Calculated properties

We ran PBEsol on LiCuSb (F-43m) and found that its volume is 17.7 Å³/atom. When Li2WO4·H2O (P21) is calculated with r²SCAN, the static permittivity is 4.9. When Na3Ge2Cl7 (P1) is calculated with HSE06, the theoretical least direct gap is 4.67 eV. We ran r2SCAN+rVV10 on KScI3 (P63/mmc) and found that its volume is 37.9 Å³/atom. When SrIrB (P-6m2) is calculated with r²SCAN, the volume is 18.3 Å³/atom. We ran r2SCAN+D4 on Li2BiO2(OH) (P21/m) (remark: or more) and found that its hole mass in the heaviest direction is 50 mₑ. We ran r²SCAN on NaAuTe (Cmcm) and found that its density is 6.50 g/cm³, its energy above competing phases is 20 meV/atom and its cohesive energy is 2.86 eV/atom. When CaLaRu4Be4 (P4/mmm) is calculated with r2SCAN+rVV10, the energy of formation is -0.04 eV/atom. We ran r²SCAN on Sr2H2IBr (P4mm) and found that its volume is 24.4 Å³/atom. When NaZn4N3 (P-3m1) is calculated with r²SCAN, the volume is 12.1 Å³/atom. We ran r2SCAN+rVV10, averaged at 300 K on BPS4 (I222) and found that its mean hole mass is 1.63 mₑ. We ran HSE06 on LiBiS2 (Fd-3m) and found that its theoretical least direct gap is 2.67 eV.